{"formula": "nickel aluminate (NiAl₂O₄)", "sg": "Cm, monoclinic", "xc": "r2SCAN+U", "distance to the next valence band of its spin [eV]": 0.04}
{"formula": "LaCmZr2O7", "sg": "Imma", "xc": "r²SCAN", "distance to the next valence band of its spin [eV]": 0.36}
{"formula": "Pb5Cu2(CO3)(SO4)3(OH)6", "sg": "Pmn21", "xc": "r2SCAN+rVV10", "distance to the next valence band of its spin [eV]": 0.00}
{"formula": "silver nickel fluoride Ag₂NiF₈", "sg": "P2₁/c, monoclinic", "xc": "r2SCAN+U", "distance to the next valence band of its spin [eV]": 0.05}
{"formula": "radium iron sulfide RaFe₂S₃", "sg": "Amm2, orthorhombic", "xc": "r²SCAN", "distance to the next valence band of its spin [eV]": 0.01}
{"formula": "silver chromium zirconium sulfide AgCrZrS₄", "sg": "Cm, monoclinic", "xc": "r²SCAN", "distance to the next valence band of its spin [eV]": 0.06}
{"formula": "calcium cobalt iridium oxide Ca₂CoIrO₆", "sg": "P2₁/c, monoclinic", "xc": "r2SCAN+U", "distance to the next valence band of its spin [eV]": 0.00}
{"formula": "KV(CO3)2", "sg": "P-1", "xc": "r2SCAN+U", "distance to the next valence band of its spin [eV]": 0.02}
{"formula": "lead manganese chloride PbMnCl₆", "sg": "R-3m, rhombohedral", "xc": "r2SCAN+U+rVV10", "distance to the next valence band of its spin [eV]": 0.05}
{"formula": "Cm2O2(CN2)", "sg": "P-3m1", "xc": "r²SCAN", "distance to the next valence band of its spin [eV]": 0.00}
{"formula": "iron scandium titanium oxide FeSc₂TiO₆", "sg": "P1, triclinic", "xc": "r2SCAN+U", "distance to the next valence band of its spin [eV]": 1.05}
{"formula": "BaCu(PO4)Cl", "sg": "P212121", "xc": "r²SCAN", "distance to the next valence band of its spin [eV]": 0.01}
{"formula": "sodium zinc cobalt fluoride Na₂ZnCoF₆", "sg": "P2₁/c, monoclinic", "xc": "r2SCAN+U", "distance to the next valence band of its spin [eV]": 0.00}
{"formula": "strontium manganese hafnium oxide Sr₃MnHf₂O₉", "sg": "P-3m1, trigonal", "xc": "r2SCAN+U", "distance to the next valence band of its spin [eV]": 0.00}
{"formula": "WMnSrRaO₆", "sg": "F-43m, cubic", "xc": "r2SCAN+U", "distance to the next valence band of its spin [eV]": 0.00}
{"formula": "TlCrGeCl6", "sg": "P312", "xc": "r2SCAN+U+rVV10", "distance to the next valence band of its spin [eV]": 0.17}
{"formula": "europium iridium phosphide EuIr₂P₂", "sg": "P3₂21, trigonal", "xc": "r²SCAN", "distance to the next valence band of its spin [eV]": 0.00}
{"formula": "PbNiSe₂O₆", "sg": "Pnma, orthorhombic", "xc": "r2SCAN+U", "distance to the next valence band of its spin [eV]": 0.00}
{"formula": "francium rubidium lead fluoride Fr₂RbPbF₆", "sg": "Fm-3m, cubic", "xc": "r²SCAN", "distance to the next valence band of its spin [eV]": 2.92}
{"formula": "Na₂NiSe₂O₆", "sg": "P-3, trigonal", "xc": "r2SCAN+U", "distance to the next valence band of its spin [eV]": 0.05}
{"formula": "FeBa₁₂Si₃S₂₀", "sg": "Pm, monoclinic", "xc": "r2SCAN+rVV10", "distance to the next valence band of its spin [eV]": 0.03}
{"formula": "sodium uranium tantalum nitride Na₃U₂TaN₆", "sg": "C2/m, monoclinic", "xc": "r²SCAN", "distance to the next valence band of its spin [eV]": 1.10}
{"formula": "FeCuI₂Cl₂", "sg": "C2, monoclinic", "xc": "r2SCAN+U+rVV10", "distance to the next valence band of its spin [eV]": 0.01}
{"formula": "cesium radium americium oxide Cs₂RaAm₂O₇", "sg": "I4/mmm, tetragonal", "xc": "r²SCAN", "distance to the next valence band of its spin [eV]": 0.00}
{"formula": "CoRaO₂Br", "sg": "Cmcm, orthorhombic", "xc": "r2SCAN+U", "distance to the next valence band of its spin [eV]": 0.45}
{"formula": "rubidium rhodium sulfide Rb₂Rh₃S₄", "sg": "Fmmm, orthorhombic", "xc": "r²SCAN", "distance to the next valence band of its spin [eV]": 0.01}
{"formula": "BiMnSe2Br", "sg": "Pnma", "xc": "r2SCAN+rVV10", "distance to the next valence band of its spin [eV]": 0.00}
{"formula": "calcium vanadium oxide CaV₂O₄", "sg": "P1, triclinic", "xc": "r2SCAN+U", "distance to the next valence band of its spin [eV]": 0.07}
{"formula": "cubic cesium manganese fluoride", "sg": "Pm-3m, cubic", "xc": "r2SCAN+U", "distance to the next valence band of its spin [eV]": 0.00}
{"formula": "C₆H₁₄ClEuN₁₀O₇", "sg": "P-1, triclinic", "xc": "r2SCAN+rVV10", "distance to the next valence band of its spin [eV]": 0.02}
{"formula": "Ca2ScRuO6", "sg": "P21/c", "xc": "r²SCAN", "distance to the next valence band of its spin [eV]": 0.18}
{"formula": "potassium strontium chromium fluoride KSrCrF₆", "sg": "P-31c, trigonal", "xc": "r2SCAN+U", "distance to the next valence band of its spin [eV]": 0.00, "distance to the valence top of the other spin [eV]": 2.30}